Within r2SCAN, diffusion of the interstitial B along the Σ5 (310)[001] symmetric tilt grain boundary in CsCl-type NiAl (remark: not checked against measurements) is found to have a defect segregation energy, E_seg, from the NiAl bulk to the boundary (negative for attraction) of -3.61 eV.